Task: estimate the r2SCAN result for a Ga atom (neighbours O at 1.81, 1.85 and 1.88 Å; nearest metal Ga at 2.55 Å; 1.89 Å from the defect) with the most spin in its sphere at an O vacancy (charge +1; the missing O was bonded to 3 Ga; nearest metals Ga at 1.9 Å, Ga at 1.9 Å, Ga at 2.2 Å, Ga at 2.9 Å and Zn at 3.4 Å) in a-InGaZnO4 model prepared by cooling at 3 K/ps (remark: not checked against measurements; a learned potential made the glass; this method's Ga and In couplings were 30 to 70% too small in two measured radicals; the isotropic part lacks core polarization; this form is never the stable one in HSE06).
Answer: isotropic hyperfine parameter for ⁶⁹Ga 1350 MHz, ⁶⁹Ga principal hyperfine coupling (smallest in magnitude) 1268 MHz, gallium-69 principal hyperfine parameter A of intermediate magnitude 1272 MHz and ⁶⁹Ga hyperfine principal value (largest in magnitude) 1509 MHz

Task: estimate the r2SCAN result for a Ga atom (neighbours O at 1.80, 1.87 and 1.87 Å; nearest metal In at 3.04 Å; 1.69 Å from the defect) with the most spin in its sphere at an O vacancy (charge +1; the missing O was bonded to 1 In and 2 Ga; nearest metals Ga at 1.7 Å, In at 2.1 Å, Ga at 2.4 Å, Ga at 2.7 Å and Ga at 3.5 Å) in amorphous In-Ga oxide (In:Ga = 3:1) (remark: not checked against measurements; a learned potential made the glass; this method's Ga and In couplings were 30 to 70% too small in two measured radicals; the isotropic part lacks core polarization; this form is never the stable one in HSE06).
Answer: isotropic hyperfine parameter for ⁶⁹Ga 1205 MHz, ⁶⁹Ga principal hyperfine coupling (smallest in magnitude) 1145 MHz, gallium-69 principal hyperfine parameter A of intermediate magnitude 1149 MHz and ⁶⁹Ga hyperfine principal value (largest in magnitude) 1320 MHz